1. Ag2NdS3Tl (Pnma): r2SCAN CBM effective mass 0.61 m_0
2. C12H13Br2OP (Cc): r²SCAN+rVV10 CBM effective mass 6.60 m_0
3. Ba3Hf2TiO9 (P-3m1): r2SCAN CBM effective mass 0.93 m_0
4. NpRb2Se3 (C2/m): r²SCAN+rVV10 CBM effective mass 33.00 m_0
5. CsKO7Rb2V2 (C2/m): r2SCAN CBM effective mass 4.80 m_0
6. ErPuRb2Te4 (P2/m): r²SCAN+rVV10 CBM effective mass 12.00 m_0
7. ScCmGe2O7 (C2): r2SCAN CBM effective mass 0.43 m_0
8. C3H7NO2 (P212121): r²SCAN+rVV10 CBM effective mass 4.70 m_0